Simulation summary

W_i in triclinic tungsten(VI) oxide (defect formation energy minimized over growth conditions) was studied in r2SCAN with HSE06 band edges (remark: further charges may be stable), where its formation energy with Fermi level in mid gap equals -5.11 eV.